Computed values

LiCu₃ZrTe₄ in #215 was studied in PET-OMat-S (machine-learned potential), where its E_f equals -0.50 eV per atom.

AgMnAuAsTe₄ in #82 was studied in DFT (PBEsol), where its E_f equals 0.09 eV per atom.